Calculated properties

formula  system  functional  remark  result
H interstitial in amorphous InGaZnO₄  -  DD-PBE0  a learned potential made the glass; not checked against measurements; some of its traps are shallow in r2SCAN, and may ionise in a larger cell  site-to-site standard deviation of the +1/-1 thermodynamic transition level 0.21 eV; standard deviation of the (+1/-1) charge transition level over sites, after any downhill hop in each charge state 0.21 eV
a-SiO₂ at a surface coverage of 4.1 OH/nm²  reaction O-H* + SiH(NMe2)3 → O-Si(NMe2)3* + H2 (first ligand exchange), slab area 1.45 nm² per cell  HSE06-D3(BJ)//r2SCAN+rVV10  one patch of a glass that a learned potential made  vacuum-referenced LUMO level of the slab after the step and desorption of any gaseous product -1.16 eV
hydroxylated α-Al₂O₃(0001) (15.3 bridging OH/nm²)  C atom (bonded to 3 H and B; one of 3 alike) of intact adsorbed BMe3, at a coverage of 0.73/nm²  PBEsol ΔSCF on r2SCAN+rVV10 geometries  not checked against measurements  core-level C 1s binding-energy shift (relative to C bonded to 3 H and B in gaseous BMe3) -1.98 eV
scission of surface-bound CH₃N(CH)CH₂ into surface-bound CH₃NCH and CH₂ on the Al/Ir termination of IrAl(110)  -  optB88-vdW//rev-vdW-DF2  not checked against measurements  reaction energy for separately adsorbed reactants and products 0.38 eV
reaction Ru(dmpd)2(g) + 7 HCHO(g) → Ru(s) + 7 C2H2(g) + 7 CO(g) + 11 H2(g)  dmpd: 2,4-dimethylpentadienyl  ωB97M-V with measured sublimation enthalpies  this method missed its lab check  reaction enthalpy at 298 K 15.54 eV
clean (001)-oriented monoclinic HfO₂ surface  Cl atom (in BCl2; bonded to B, and to Hf of the surface) of reacted BCl3 (split into BCl2 (on Hf and O) and Cl (on Hf)), at a coverage of 0.95/nm²  r2SCAN+rVV10  the surface is metastable, as it has a lower form; other products may be lower  r(Cl-B) 1.91 Å; chlorine–hafnium bond distance to the surface 2.77 Å; height above the topmost non-hydrogen atom of the adsorbate-free surface 1.6 Å
SiH₃(NiPr₂) on p(2×1)-O/Mo(110), 0.5 ML O in threefold hollows  non-dissociative adsorption, θ = 0.89 nm⁻²  r2SCAN+rVV10  not checked against measurements; at best metastable, as a reacted form is lower in r2SCAN+rVV10  binding energy to the surface (negative if bound) -1.16 eV